Computed values

1. Hg<sub>3</sub>SeTe<sub>2</sub> [P3m1], neutral Hg<sub>Se</sub> defect (site 2 of 2), 36-atom supercell, referenced to the pure elements: HSE (remark: doubtful: it includes the strain energy of another functional's geometry) formation energy 1.76 eV
2. Fe<sub>2</sub>RuCo<sub>5</sub>Ni<sub>2</sub> [Cm]: GGA-PBEsol volume 10.8 Å³ per atom
3. Ge<sub>2</sub>Si<sub>2</sub>C [Imm2], (100) face, 5.4 Å thick film: r²SCAN (remark: doubtful: the cells may differ in a second way, such as a distortion that only some of them made, so their differences needn't come from the stated change) density of states within about 0.2 eV of the Fermi level 0.315 states/eV per atom
4. InSeO3F [P21/m], (010) surface, 10.2 Å film: r²SCAN ionization energy 7.31 eV